DFT results

Within BLYP, a neutral Ru vacancy in Hf3Ru2Ir [P4/mmm] (24-atom cell) is found to have a density of states within about 0.4 eV of the Fermi level of 0.500 states/eV per atom.

Within GGA-PBEsol, a neutral C vacancy (site 3 of 3) in GeSi2C3 [Cm] (54-atom cell, from the pure elements) is found to have a formation energy of 2.12 eV.

Within r²SCAN, Y3Pd12Ag [P4/mmm] is found to have a lattice constant a of 4.074 Å and a lattice constant c of 16.17 Å.

the BiO6Pb2Ru (001) surface [P21/c, monoclinic] (16.6 Å thick) was studied in r²SCAN+rVV10 (remark: not the ground state), where its electron affinity equals 4.14 eV.

Sr6AlGaO2 [Fm-3m] was studied in OFR2, where its formation energy equals -1.24 eV per atom.

Within HSE, an aluminum substitutional on zinc (site 1 of 2) in CdHg3S6Zn2 [P3m1, trigonal] (25% Al substitution) is found to have a calculated gap between filled and empty levels of 0.000 eV.

chalcopyrite ZnGeP2 [I-42d] was studied in HSE, where its calculated widest gap near the Fermi level equals 1.899 eV and its calculated gap between filled and empty levels equals 1.899 eV. When ZnGeP2 (I-42d) is measured, the band gap is 2.2 eV (chalcopyrite, 0 K, direct).

Mn substituting for Co in Co2HfSi2 [I4/mmm] (1 in 10) was studied in HSE03, where its density of states within about 0.4 eV of the Fermi level equals 0.322 states/eV per atom.

Within HSE, NiO6PtSr2 [R-3, rhombohedral] is found to have a calculated widest gap near the Fermi level of 0.792 eV and a calculated gap between filled and empty levels of 0.792 eV.

Within DFT-LDA, the Ag6Al (001) surface [I4/mmm, tetragonal] (13.5 Å thick) (remark: doubtful: it includes the strain energy of another functional's geometry) is found to have a surface energy of 1.25 J/m².

the ClSbSr4Te2 (100) surface [I4/mmm, tetragonal] (16.3 Å thick) was studied in mBEEF (remark: doubtful: it includes the strain energy of another functional's geometry), where its surface energy equals 0.31 J/m².

Within PET-OMat-S (machine-learned potential), the neutral gallium vacancy in GaPd4Y5 [P4/mmm, tetragonal] (supercell size: 40 atoms, reference: pure elements) is found to have a formation energy of 1.54 eV.

SrAu10Al2 [P-1] was studied in MGGAC, where its density of states within about 0.4 eV of the Fermi level equals 0.269 states/eV per atom.

Within GGA-PBEsol, a titanium substitutional on hafnium (3-fold site) in AsBiHf4P2 [P-6m2, hexagonal] (substituted fraction x = 1/16) is found to have a density of states within about 0.4 eV of the Fermi level of 0.300 states/eV per atom.

the Ca2Ga2SrZn2 (11-20) surface [R-3m, rhombohedral] (9.0 Å thick) was studied in r²SCAN, where its density of states within about 0.2 eV of the Fermi level equals 0.368 states/eV per atom.

Co9Si2Y [I41/amd, tetragonal] was studied in N12 (remark: doubtful: it includes the strain energy of another functional's geometry), where its formation energy equals -0.41 eV per atom.

Within r²SCAN+SOC, AlHf2N MAX phase is found to have a density of states within about 0.2 eV of the Fermi level of 0.330 states/eV per atom.

Within HSE06+D3, In2S5 [C2/m, monoclinic] is found to have a density of 3.720 g/cm³, a mean distance to the nearest neighbour of 2.424 Å, a lattice constant a of 12.53 Å, a lattice constant b of 3.690 Å, a lattice constant c of 9.172 Å and a β of the conventional cell of 124.8 °.

Within rigid-ion Morse (force field), the MgO6Si2Zn (001) surface [C2/c, monoclinic] (5.0 Å thick) is found to have a surface energy of 1.55 J/m².

Within r²SCAN, Pd substituting for Cu (site 3 of 3) in Sr2Cu4AlGe3 [C222] (1 in 12) is found to have a substitution energy of -1.09 eV.

The (110) surface of Zr4CoAg [P4/mmm] (6.8 Å film) was studied in PBEsol+DMFT, where its largest lasting moment of a d shell in the paramagnet equals 0.585 μB, its largest instantaneous moment of a d shell equals 1.547 μB and its mass enhancement of the quasiparticles equals 1.151.

Within r²SCAN, the AsGa3In2Sb4 (11-20) surface [R3m, rhombohedral] (8.8 Å thick) is found to have an ionization potential of 4.85 eV.

Cu3Ni7 [C2/m, monoclinic] was studied in HSE, where its calculated band gap equals 0.00 eV.

Within rVV10, a sheet of Ag2CdP2S6 [C2/c, monoclinic] (layer count 1) is found to have a cleavage energy of 0.37 J/m².